formula & space group & theory & room-temperature resistivity [uOhm cm] \\
\hline
MoZnGa2 & I4/mmm & r²SCAN & 13 \\
Ni$_{4}$Be$_{5}$Si$_{2}$ & P$\bar{3}$m1 & r²SCAN & 9 \\